Calculated properties

With r2SCAN+rVV10, we obtain for acetylacetone (enol) adsorbed on fluorinated rutile SnO2(110), with 4.7 terminal F and 4.7 bridging F per nm² (molecular adsorption, coverage 0.78 nm⁻²) a shortest O-Sn bond length between adsorbate and surface of 2.23 Å, a largest change in O–H bond distance upon adsorption of -0.058 Å, a largest change in C–O bond distance upon adsorption of 0.025 Å and a largest change in d(C–C) from the free to the adsorbed molecule of -0.019 Å.